At the at 1064 nm, r2SCAN carried to HSE06's gap by Miller's rule level, wurtzite gallium(III) nitride in No. 186 (wavelength: 1064) shows a largest effective nonlinear optical coefficient d<sub>eff</sub> under phase matching at 1064 nm of 0.00 pm/V, a phase-matched figure of merit d_eff²/n³ at 1064 nm of 0.00 pm²/V², a powder SHG coefficient at 1064 nm of 1.97 pm/V and a maximum SHG coefficient d for parallel pump and harmonic polarizations at 1064 nm of 2.99 pm/V.